DFT results

crystal; symmetry; method; result
GaInZn3N4; P-43m, No. 215; r²SCAN; "calculated density 6.24 g/cm³; energy above the convex hull of competing phases 290 meV/atom; atomization energy per atom 3.09 eV per atom; electronic density of states at the Fermi level N(EF) 0.00 per eV per atom"
Al3ZnPd3Co2; I4mm, No. 107; r²SCAN; "calculated density 8.07 g/cm³; energy above the convex hull of competing phases 51 meV/atom; atomization energy per atom 4.39 eV per atom; electronic density of states at the Fermi level N(EF) 0.50 per eV per atom"
ordered AlSb0.8P0.2; Cmc2_1, No. 36; r2SCAN+rVV10; "calculated density 3.99 g/cm³; energy above the convex hull of competing phases 31 meV/atom; atomization energy per atom 3.65 eV per atom"
Si2Sb3; P-1; r2SCAN+rVV10; "calculated density 5.13 g/cm³; energy above the convex hull of competing phases 61 meV/atom; atomization energy per atom 3.54 eV per atom; electronic density of states at the Fermi level N(EF) 0.08 per eV per atom"
WSnCoO6; P-31c, No. 163; r2SCAN+U+rVV10; "calculated density 7.39 g/cm³; energy above the convex hull of competing phases 175 meV/atom"
MoCrSc2N5; C2/m, No. 12; r²SCAN; "calculated density 4.95 g/cm³; energy above the convex hull of competing phases 116 meV/atom; atomization energy per atom 5.78 eV per atom; electronic density of states at the Fermi level N(EF) 0.05 per eV per atom"
Ga2RuOS2; I4/mmm; r2SCAN+rVV10; "calculated density 6.49 g/cm³; energy above the convex hull of competing phases 343 meV/atom; atomization energy per atom 4.38 eV per atom; electronic density of states at the Fermi level N(EF) 0.16 per eV per atom"
Co2SnF6; C2/c; r2SCAN+U+rVV10; calculated density 5.14 g/cm³